Calculated properties

At the r²SCAN+rVV10 level, Sn6Sb2AsTe3 (space group C2/m) shows a field gradient Vzz (As) of 1.29 ×10²¹ V/m², a field gradient's asymmetry (As) of 0.55, a quadrupole coupling size (As) of 9.67 MHz and a highest NQR line (As) of 5.07 MHz. According to r2SCAN, ScPd2 (space group Pnma) (remark: metallic, and in good metals electrons carry most of the heat) has a bulk over shear modulus of 3.02, a longitudinal sound speed of 4.85 km/s, a transverse sound speed of 2.33 km/s, a mean sound speed of 2.62 km/s, a Debye temperature of 307 K and a minimum lattice thermal conductivity of 0.82 W/(m K). At the r²SCAN+rVV10 level, La$_{3}$Te$_{5}$ (space group P6$_{3}$/mcm) shows a unscreened plasma energy of free electrons of 2.86 eV, a least unscreened plasma energy over polarisations of 0.22 eV, a lowest plasmon of 1.32 eV, an interband onset of 1.31 eV, a width of clear window above plasmon of 0.00 eV and a sunlight absorbed by an opaque piece of 62 %. According to r2SCAN, Ca$_{2}$MgNi$_{3}$Ge$_{4}$ (space group P$\bar{4}$m2) (remark: metallic, and in good metals electrons carry most of the heat) has a bulk over shear modulus of 2.16, a longitudinal sound speed of 5.17 km/s, a transverse sound speed of 2.77 km/s, a mean sound speed of 3.09 km/s, a Debye temperature of 356 K and a minimum lattice thermal conductivity of 0.89 W/(m K). According to r²SCAN+rVV10, cubic antiperovskite K$_{3}$OBr has an electrons per atom (filled shells, K 3p) of 6.0, a band centre from the valence band top (filled shells, K 3p) of -14.03 eV, an electrons per atom (filled shells, O 2p) of 5.4, a band centre from the valence band top (filled shells, O 2p) of -0.52 eV, an electrons per atom (filled shells, Br 4p) of 5.7 and a band centre from the valence band top (filled shells, Br 4p) of -4.15 eV. According to r2SCAN, Mg$_{3}$Ni$_{2}$Ag (space group P4/mmm) has a reflectance (450 nm) of 61 %, a reflectance (550 nm) of 55 %, a reflectance (633 nm) of 61 % and a reflectance (650 nm) of 63 %. At the r²SCAN+U level, TbFe3(BO3)4 (space group R32) shows an elastic constant (C11) of 342 GPa, an elastic constant (C12) of 188 GPa, an elastic constant (C13) of 111 GPa, an elastic constant (C33) of 219 GPa, an elastic constant (C44) of 50.1 GPa and an elastic constant (C14) of 29.2 GPa. According to r2SCAN, Co$_{2}$P (space group Fm$\bar{3}$m) has a bulk modulus of 244 GPa. At the r2SCAN level, TiPd$_{8}$ (space group I4/mmm) shows a colour CIELAB (L*) of 85, a colour CIELAB (a*) of 0.00, a colour CIELAB (b*) of -2 and a colour CIELAB (C*) of 2. At the r2SCAN level, Ti$_{2}$Ni$_{3}$Pt$_{3}$ (space group Pmmm) shows a calculated band gap of 0.00 eV. According to r2SCAN, Fe$_{2}$Pt$_{5}$Ga (space group Pbam) has a volume of 14.5 Å³ per atom. According to r²SCAN+SOC, CaMg$_{2}$P$_{2}$ (space group P$\bar{3}$m1) has a valence spin splitting of 0.00 meV, a valence spin splitting coefficient α of 0.00 eV Å, a conduction spin splitting of 0.00 meV and a conduction spin splitting coefficient α of 0.00 eV Å. According to r2SCAN, Ca$_{2}$MgNi$_{16}$ (space group R3m) (remark: metallic, and in good metals electrons carry most of the heat) has a bulk over shear modulus of 1.91, a longitudinal sound speed of 5.85 km/s, a transverse sound speed of 3.25 km/s, a mean sound speed of 3.62 km/s, a Debye temperature of 463 K and a minimum lattice thermal conductivity of 1.3 W/(m K). At the r2SCAN level, GdLuO3 (space group Pnma) shows an elastic constant (C44) of 70.2 GPa, an elastic constant (C55) of 74.4 GPa and an elastic constant (C66) of 82.6 GPa. According to r2SCAN, Ba6Ag3O (space group Cmc21) has a plasma frequency of 1.32 eV, a rms Fermi velocity of 1.76 ×10⁵ m/s, a resistivity times mean free path of 54.9 ×10⁻¹⁶ Ω m², a lowest plasma frequency of 1.23 eV, a highest plasma frequency of 1.39 eV and a resistivity times mean free path along best axis of 51.6 ×10⁻¹⁶ Ω m². According to r2SCAN, V$_{5}$CrRu$_{4}$ (space group P4/mmm) (remark: metallic, and in good metals electrons carry most of the heat) has a bulk over shear modulus of 2.04, a longitudinal sound speed of 6.31 km/s, a transverse sound speed of 3.43 km/s, a mean sound speed of 3.83 km/s, a Debye temperature of 482 K and a minimum lattice thermal conductivity of 1.3 W/(m K).